Compound, Space group, Method, Volume per atom [Å^3/atom]
Tl2Ga2S3Se, No. 8, rVV10, 27.0